Simulation summary

Compound	Case	Method	Remark	Result
low-cristobalite SiO$_{2}$(101) with 4.9 single silanol groups per square nanometre	reaction O-GaMe2* + H2O → O-GaMe(OH)* + CH4 (co-reactant's ligand exchange; following O-H* + GaMe3 → O-GaMe2* + CH4; the grafted Ga is bonded to one O and one OH of the surface), periodic surface cell, 1.63 nm²	rev-vdW-DF2//r2SCAN+rVV10	r2SCAN+rVV10 missed its lab check on barriers	surface reaction barrier from the adsorbed reactant, E$_{act}$ 1.15 eV; TS energy vs. separated reactants 0.34 eV; E$_{a}$,rev (from adsorbed products) 1.07 eV
Si(111), with one H on each top Si atom	etch step (*Si)GeH2F + HF(g) + H2O(g) → *SiH + GeH2F2(g) + H2O(g) (HF breaking the last Ge-Si back bond, with H2O as the proton's relay), 1.15 nm² cell	rev-vdW-DF2//r2SCAN+rVV10	r2SCAN+rVV10 missed its lab check on barriers	E(TS) − E(adsorbed reactants) 1.85 eV; E$_{TS}$ (relative to separated reactants) 0.94 eV; E$_{a}$,rev (from adsorbed products) 1.48 eV